Calculated properties

## Ga4N3As in Pmn21, neutral Ga-site vacancy (V_Ga) (site 2 of 4), 32 atoms per supercell, pure elements as reference
HSE06 results
remark: doubtful: it includes the strain energy of another functional's geometry
E_f: 5.1 eV

## RuFe2Ga in F-43m, neutral Ru-on-Fe antisite (next to 4 Fe and 4 Ru), 32-atom cell, from the pure elements
PBEsol results
E_f: 0.9 eV

## Cd4SnS3Te2 in Cm, neutral Cd-site vacancy (V_Cd) (site 4 of 4), 30 atoms per supercell, pure elements as reference
r²SCAN results
E_f: 0.7 eV

## ordered Cd0.25Zn0.75S0.25Te0.75 in Pm, neutral Zn-site vacancy (V_Zn) (site 3 of 3), 32 atoms per supercell, pure elements as reference
PBEsol results
E_f: 2.4 eV

## Ge3STe2 in P1, neutral Te-site vacancy (V_Te) (site 1 of 4), 48 atoms per supercell, pure elements as reference
SevenNet-0 (machine-learned potential) results
E_f: 0.9 eV

## CdSnWO6 in P42nm, neutral O vacancy (3-fold site), 36-atom cell, from the pure elements
HSE06 results
remark: doubtful: it includes the strain energy of another functional's geometry
E_f: 3.4 eV

## YIrZn4 in F-43m, neutral Ir vacancy, 24-atom cell, from the pure elements
TM results
remark: doubtful: it includes the strain energy of another functional's geometry
E_f: 3.2 eV

## ZrTa3C4 in I4/mmm, neutral Zr-on-Ta antisite (Zr_Ta) (site 2 of 2), 40 atoms per supercell, pure elements as reference
OFR2 results
remark: doubtful: it includes the strain energy of another functional's geometry
E_f: -0.9 eV

## Sr2CaAg2Al7 in C2/m, neutral Sr self-interstitial (Sr_i), 36 atoms per supercell, pure elements as reference
HSE06 results
remark: doubtful: it includes the strain energy of another functional's geometry
E_f: 3.0 eV

## K2Hg2AsSb in P3m1, neutral K interstitial, 24-atom cell, from the pure elements
HSE06 results
remark: doubtful: it includes the strain energy of another functional's geometry
E_f: 0.6 eV

## Cu4Te2S in P21/m, neutral N interstitial (N_i), 28 atoms per supercell, pure elements as reference
vdW-DF-cx results
remark: doubtful: it includes the strain energy of another functional's geometry
E_f: 1.6 eV

## Ta3MoC2 in P3m1, neutral Mo-on-Ta antisite (site 1 of 3), 24-atom cell, from the pure elements
MS0 results
remark: doubtful: it includes the strain energy of another functional's geometry
E_f: 1.0 eV

## Fe2CrCSn in P4/mmm, neutral Cr-on-Sn antisite (Cr_Sn), 30 atoms per supercell, pure elements as reference
HSE06 results
remark: doubtful: it includes the strain energy of another functional's geometry
E_f: 2.0 eV

## AgCu5P in P4/mmm, neutral Cu-site vacancy (V_Cu) (12-fold site), 28 atoms per supercell, pure elements as reference
PET-OMAD-S (machine-learned potential) results
E_f: 1.0 eV

## FrCuCl3 in C2/c, neutral Cu-site vacancy (V_Cu), 30 atoms per supercell, pure elements as reference
r²SCAN results
E_f: 3.0 eV

## K2RuF2Cl4 in C2/m, neutral Ru-site vacancy (V_Ru), 36 atoms per supercell, pure elements as reference
HSE06 results
remark: doubtful: it includes the strain energy of another functional's geometry
E_f: 9.3 eV

## CaRh2B2 in Fddd, neutral Ca-on-Rh antisite (Ca_Rh), 30 atoms per supercell, pure elements as reference
TPSS results
remark: doubtful: it includes the strain energy of another functional's geometry
E_f: 4.3 eV

## Nb3W4 in R-3m, neutral Nb-on-W antisite (next to 4 Nb and 4 W), 28-atom cell, W-rich
PBEsol results
E_f: 0.3 eV

## ordered Ge0.4Si0.6 in I41, neutral Li interstitial (Li_i), Ge-rich environment, 40 atoms per supercell
PET-OMAD-S (machine-learned potential) results
E_f: 0.0 eV

## Au5Ag in Amm2, neutral Ag vacancy, 36-atom cell, Ag-rich
r²SCAN results
E_f: 0.8 eV

## Zr5S8 in R-3m, neutral Zr-site vacancy (V_Zr) (site 2 of 3), Zr-rich environment, 26 atoms per supercell
r²SCAN results
E_f: 2.6 eV

## TiCuAl in P-6m2, neutral Al-on-Cu antisite (Al_Cu), 36 atoms per supercell, pure elements as reference
r²SCAN results
E_f: -0.5 eV

## MgPb3Sn2Te6 in P-1, neutral Te-site vacancy (V_Te) (next to 2 Mg, 3 Pb and 1 Sn), 36 atoms per supercell, pure elements as reference
r²SCAN+rVV10 results
remark: doubtful: it includes the strain energy of another functional's geometry
E_f: 2.4 eV

## ordered TiW0.5Mo0.5S4 in Imm2, neutral S-site vacancy (V_S) (site 1 of 4), 24 atoms per supercell, pure elements as reference
optB88-vdW results
remark: doubtful: it includes the strain energy of another functional's geometry
E_f: 3.6 eV